Calculated properties

1. rutile tin dioxide, In replacing Sn adjacent to Sb replacing Sn, charge +1, spin 1/2, about Cs symmetry, nucleus: Sn with 6 O at 2.07 to 2.08 Å, 3.7 Å from the atom with the most spin: HSE06 (remark: the isotropic part lacks core polarization) A(¹¹⁹Sn) principal value (smallest in magnitude) 11.2 MHz, ¹¹⁹Sn hyperfine A-tensor eigenvalue with the second-largest absolute value 12.4 MHz, principal ¹¹⁹Sn hyperfine coupling constant of largest magnitude 12.7 MHz